DFT results

| Formula | Case | Method | Remark | Result |
|---|---|---|---|---|
| interstitial O in a stack of monoclinic HfO2(001) sandwiched between TaN(001) electrodes | 2.0 Å from the outermost atomic plane of the electrode at interface 2, 7.5×10¹³ cm⁻² | PBEsol | one site in one model | change in the electrode's Bader electron count caused by the defect -0.57; Bader charge of the O atom -1.28 e |
| atomic H adsorbed on Ni/Si-terminated NiSi(010) (axes b < a < c) | - | RPBE//rev-vdW-DF2 | the same calculation in rev-vdW-DF2 missed its lab check | ΔEf (vs. H2(g)) -0.33 eV |
| hydroxylated α-cristobalite SiO2(101) with 4.9 single silanols per nm² | reaction In-O-H* + Hf(NMe2)4 → In-O-Hf(NMe2)3* + HNMe2 (next cycle's ligand exchange; following O-H* + InMe3 → O-InMe2* + CH4 and then O-InMe2* + H2O → O-InMe(OH)* + CH4 and then O-InMe(OH)* + H2O → O-In(OH)2* + CH4; the grafted In is bonded to one O and one OH of the surface), cell cross-section 1.63 nm² parallel to the surface | transition-state theory on HSE06-D3(BJ)//r2SCAN+rVV10 | r2SCAN+rVV10 missed its lab check on barriers; a barrierless path may exist; a lower path may exist; the products lie above the transition state | lg(k/s⁻¹), adsorbed state → TS, at 100 °C 6.8; lg(k/s⁻¹), adsorbed state → TS, at 200 °C 8.0; lg(k/s⁻¹), adsorbed state → TS, at 300 °C 8.8; lg(k/s⁻¹), adsorbed state → TS, at 400 °C 9.3 |
| adsorbed TaCl5 on bare amorphous InGaZnO4 | molecular adsorption, coverage 0.86 nm⁻² | r2SCAN+rVV10 | partly dissociated, with a bond stretched by over 18%; one small patch, and a learned potential made the glass; a bond of the surface opens | minimum Cl-Zn distance between adsorbate Cl and surface Zn 2.31 angstrom; minimum Cl-Ga distance between adsorbate Cl and surface Ga 2.21 angstrom; minimum Ta-O distance between adsorbate Ta and surface O 1.83 angstrom; largest Ta-Cl bond length change upon adsorption 0.443 angstrom |
| *N2H4 → *NH2NH + *H on Mo(110) predosed with oxygen to 10.7 atoms nm⁻² | 1.12 nm² of surface per periodic cell | harmonic transition-state theory on optB88-vdW//rev-vdW-DF2 | the same calculation in rev-vdW-DF2 missed its lab check on clean surfaces' barriers; the layer rearranges into a lower form than its reference; the layer has a lower arrangement that the search missed; the barrier may be too high, as the path starts above the reactants' lowest state | log10 of the reverse reaction rate per site in s⁻¹ at unit coverages and 300 °C -3.0 |
| OH-terminated amorphous Al2O3 (7.2 OH nm⁻²) | MoCl5 adsorbed on a full inhibitor layer of 1-octanethiol (bound by OctSH + OH* → C8H17S* + H2O; 4.5 per nm²), cell footprint 1.11 nm² | transition-state theory on r2SCAN+rVV10 | not checked against measurements; one patch of a glass that a learned potential made; the slab has a lower form; with estimated vibrations | 250 °C rate constant for desorption as the intact molecule, as log10(k/s⁻¹) 12.9 |
| interstitial H in amorphous In-Ga-Zn oxide (In:Ga:Zn = 1:1:4) | mean over sites | HSE06 (relaxed in HSE06) | a learned potential made the glass; not checked against measurements; in r2SCAN it would probably ionise first at some sites | lowest single-jump barrier, M–H → M′–H, charge -1 0.72 eV |
| V_O near the a-SiO2/a-InGaZnO4 interface, model 2 | in the amorphous SiO2, 0.4 Å away from interface 1 | HSE06 | one site in one model; a metastable level; includes a wider rearrangement of the stack; this method missed its lab check | ε(+2/+1) − E_VBM, a-InGaZnO4 1.72 eV; ε(+1/0) − E_VBM, a-InGaZnO4 1.39 eV |
| Ru(0001) slab with an ordered (2×2) overlayer of O adatoms in threefold hcp positions (¼ monolayer) | C atom (in C5CrO5; bonded to O and Cr; one of 3 alike) of reacted Cr(CO)6 (split into C5CrO5 (on Ru) and CO (on Ru)), areal coverage of 0.99 per square nanometer | r2SCAN+rVV10 | other products may be lower | C-O bond distance 1.14 angstrom; C-Cr bond distance 1.90 angstrom; Δz above the uppermost heavy atom of the adsorbate-free surface 2.2 angstrom |
| the gas-phase dissociative electron attachment e⁻ + WF4(NH2) → WF3(NH2) + F⁻ | - | r2SCAN-D4//ωB97X-D3(BJ) | not checked against measurements | thermodynamic energy threshold E_thr at 0 K 2.24 eV |
| unsupported 4-cation-layer HfO2 (111) slab cleaved from the centrosymmetric orthorhombic Pbcn phase | indices defined for lattice constants 4.9, 5.7, 5.2 Å, nothing adsorbed | r2SCAN+rVV10 | not checked against measurements; it may have no barrier to the lower form; only metastable | out-of-plane distance between metal-ion layers 1 and 2, numbered from each free surface and averaged over the two 3.017 angstrom; out-of-plane distance between metal-ion layers 2 and 3, numbered from each free surface and averaged over the two 3.036 angstrom |
| clean (110) surface of tungsten | reaction Mo(NtBu)2(NMe2)2 → Mo(NtBu)(NMe2)2* + NtBu* (Mo(NtBu)2(NMe2)2 = bis(tert-butylimido)bis(dimethylamido)molybdenum) at a full inhibitor layer of 3-hexyne (bound by hexyne → C6H9* + ½ H2; 3.4 per nm²), less one molecule per cell,, cell footprint 1.48 nm² | rev-vdW-DF2//r2SCAN+rVV10 | not checked against measurements; from a constrained structure, not a true saddle | ΔE‡ relative to the separated reactants 4.32 eV; Ea from the adsorbed state 5.10 eV; ΔETS, inhibited minus uninhibited surface, each at its best site 8.78 eV |